DFT results

We ran DD-PBE0 on HSE06 geometries on Ca on Ga's site next to Fe on Ga's site in wurtzite GaN (P63mc) (charge +1, spin 5/2, about Cs symmetry, nucleus: Ga with 4 N at 1.92 to 1.97 Å, 6.24 Å from the atom with the most spin, mean of 2 alike) (remark: the ground state is unsure; the isotropic part lacks core polarization) and found that its A_iso(⁶⁹Ga) is -18.1 MHz and its b(⁶⁹Ga) (axial hf term, A∥ = a + 2b) is 0.43 MHz.

When an osmium atom occupying a gallium lattice site (Os_Ga) in monoclinic gallium sesquioxide (charge +1, spin 1, on the Ga site with 6 O at a mean 2.00 Å, about Cs symmetry, nucleus: Ga with 6 O at 1.92 to 2.09 Å, 3.11 Å from the atom with the most spin, mean of 2 alike) is calculated with DD-PBE0 on HSE06 geometries (remark: the isotropic part lacks core polarization), the A_iso(⁶⁹Ga) is -13.2 MHz and the b(⁶⁹Ga) (axial hf term, A∥ = a + 2b) is 0.44 MHz.